Compound & Theory & Remark & Result \\
\hline
hexagonal Zn (0001) deposited on tetragonal Ca$_2$ZnN$_2$ (001) & r²SCAN+rVV10 with HSE06 band edges & this method failed a lab check: a barrier's change between two metals on one substrate & n-type Schottky barrier height 0.78 eV; p-type Schottky barrier height 0.82 eV \\
Fm-3m ZrN(100) on P63mc Al4SiC4(10-10) & r²SCAN+rVV10 & - & shortest nearest-neighbor distance across the interface 1.94 Å; interfacial dipole -1.55 eV \\
tetragonal InGaP$_2$ (100) [zincblende (110)]/cubic CuBr (110) heterostructure & r²SCAN+rVV10 with dielectric-dependent hybrid r²SCAN band edges & not checked against measurements & VBO (InGaP$_2$ relative to CuBr) 0.47 eV; CBO (InGaP$_2$ relative to CuBr) -0.31 eV \\
IrTe2 on Si(111) & r²SCAN with HSE06 band edges & this method failed its lab check & n-type Schottky barrier height 0.37 eV; p-type Schottky barrier height 0.75 eV \\
rhombohedral SrSn$_2$As$_2$ (0001) on a WC-type ZrTe (10$\bar{1}$1) substrate & r²SCAN+rVV10 & - & shortest nearest-neighbor distance across the interface 2.92 Å \\
rhombohedral Ga$_2$O$_3$ (0001)/trigonal BaMg$_2$P$_2$ (0001) heterostructure & r²SCAN+rVV10 with HSE06 band edges & - & VBO (Ga$_2$O$_3$ relative to BaMg$_2$P$_2$) -3.24 eV; CBO (Ga$_2$O$_3$ relative to BaMg$_2$P$_2$) -0.36 eV \\
SnS/MoTe$_2$ bilayer & r²SCAN+rVV10 with HSE06 band edges & this method failed a lab check: barrier for holes & VBO (MoTe$_2$ relative to SnS) 0.017 eV \\
P4/nmm CaHCl(001) on Pnma InSbS3(001) & r²SCAN+rVV10 with HSE06 band edges & - & VBO (CaHCl relative to InSbS$_3$) -0.73 eV; CBO (CaHCl relative to InSbS$_3$) 2.04 eV \\